{"formula": "Ag3AuInSn", "sg": "P3m1", "case": "on the lattice of Pd3AuInSn", "xc": "r²SCAN", "c-axis resistivity scaling figure of merit (ρ0λ) [10⁻¹⁶ Ω m²]": 12.02}
{"formula": "PdAlO2", "sg": "R-3m", "xc": "r²SCAN", "c-axis resistivity scaling figure of merit (ρ0λ) [10⁻¹⁶ Ω m²]": 329.4}
{"formula": "AlCoB", "sg": "P4/nmm", "xc": "r²SCAN", "c-axis resistivity scaling figure of merit (ρ0λ) [10⁻¹⁶ Ω m²]": 11.07}
{"formula": "Zr2PtH2", "sg": "I4/mmm", "xc": "r²SCAN", "c-axis resistivity scaling figure of merit (ρ0λ) [10⁻¹⁶ Ω m²]": 9.617}
{"formula": "BaGa3Al", "sg": "I4mm", "xc": "r²SCAN", "c-axis resistivity scaling figure of merit (ρ0λ) [10⁻¹⁶ Ω m²]": 32.46}
{"formula": "BaCuSi", "sg": "P63/mmc", "xc": "r²SCAN", "c-axis resistivity scaling figure of merit (ρ0λ) [10⁻¹⁶ Ω m²]": 41.61}
{"formula": "MgPt2Ga", "sg": "P4/mmm", "xc": "r²SCAN", "c-axis resistivity scaling figure of merit (ρ0λ) [10⁻¹⁶ Ω m²]": 6.955}
{"formula": "CaMgSi2Al", "sg": "I-4m2", "xc": "r²SCAN", "c-axis resistivity scaling figure of merit (ρ0λ) [10⁻¹⁶ Ω m²]": 9.084}
{"formula": "Sc3Ru2Zn", "sg": "P4/mmm", "xc": "r²SCAN", "c-axis resistivity scaling figure of merit (ρ0λ) [10⁻¹⁶ Ω m²]": 9.631}
{"formula": "RuIrNiAl3", "sg": "P3m1", "xc": "r²SCAN", "c-axis resistivity scaling figure of merit (ρ0λ) [10⁻¹⁶ Ω m²]": 15.12}
{"formula": "AuIn2", "sg": "I4/mcm", "xc": "r²SCAN", "c-axis resistivity scaling figure of merit (ρ0λ) [10⁻¹⁶ Ω m²]": 12.93}
{"formula": "SrRu2Si2", "sg": "I4/mmm", "xc": "r²SCAN", "c-axis resistivity scaling figure of merit (ρ0λ) [10⁻¹⁶ Ω m²]": 33.45}
{"formula": "HfRu2P2", "sg": "I4/mmm", "xc": "r²SCAN", "c-axis resistivity scaling figure of merit (ρ0λ) [10⁻¹⁶ Ω m²]": 9.982}
{"formula": "ScSnO2", "sg": "R-3m", "case": "on the lattice of InSnO2", "xc": "r²SCAN", "c-axis resistivity scaling figure of merit (ρ0λ) [10⁻¹⁶ Ω m²]": 528.8}
{"formula": "In2Sc2Zr", "sg": "I4/mmm", "xc": "r²SCAN", "c-axis resistivity scaling figure of merit (ρ0λ) [10⁻¹⁶ Ω m²]": 43.33}
{"formula": "ZrAlSe", "sg": "P4/nmm", "case": "on the lattice of ZrGaSe", "xc": "r²SCAN", "remark": "doubtful", "c-axis resistivity scaling figure of merit (ρ0λ) [10⁻¹⁶ Ω m²]": 39.98}
{"formula": "Y2HfAs3", "sg": "P-3m1", "case": "on the lattice of Y2HfP3", "xc": "r²SCAN", "c-axis resistivity scaling figure of merit (ρ0λ) [10⁻¹⁶ Ω m²]": 38.97}
{"formula": "Ta2Ru", "sg": "P4/mmm", "xc": "r²SCAN", "c-axis resistivity scaling figure of merit (ρ0λ) [10⁻¹⁶ Ω m²]": 26.55, "energy difference ΔE with respect to the I4/mmm phase [meV per atom]": 21.09}
{"formula": "Hf2NbCN", "sg": "R3m", "xc": "r²SCAN", "c-axis resistivity scaling figure of merit (ρ0λ) [10⁻¹⁶ Ω m²]": 23.21}
{"formula": "BaAuZnGa2", "sg": "I-4m2", "xc": "r²SCAN", "c-axis resistivity scaling figure of merit (ρ0λ) [10⁻¹⁶ Ω m²]": 18.14}
{"formula": "BaPd2Si", "sg": "R-3m", "case": "on the lattice of BaPd2Ga", "xc": "PBEsol", "c-axis resistivity scaling figure of merit (ρ0λ) [10⁻¹⁶ Ω m²]": 83.86}
{"formula": "Sc2Sb", "sg": "P4/nmm", "xc": "r²SCAN", "c-axis resistivity scaling figure of merit (ρ0λ) [10⁻¹⁶ Ω m²]": 87.13}
{"formula": "SrAgZnSi2", "sg": "I-4m2", "xc": "r²SCAN", "c-axis resistivity scaling figure of merit (ρ0λ) [10⁻¹⁶ Ω m²]": 20.50}
{"formula": "LuGa3Al2", "sg": "P-3m1", "xc": "r²SCAN", "remark": "doubtful: two programs disagree under PBEsol", "c-axis resistivity scaling figure of merit (ρ0λ) [10⁻¹⁶ Ω m²]": 30.57}